Calculated properties

Compound & Symmetry & Functional & Cell volume per atom [Å³/atom] \\
\hline
MgNi8 & I4/mmm & DFT-r2SCAN & 11.1 \\